Computed values

Formula	Space group	System	Functional	Highest power factor over relaxation time (300 K) [×10¹⁰ W/(m K² s)]	Highest power factor over relaxation time (600 K) [×10¹⁰ W/(m K² s)]	Highest power factor over relaxation time (900 K) [×10¹⁰ W/(m K² s)]
AlVO4	C2/m	holes	HSE06 with spin–orbit coupling	24	35	41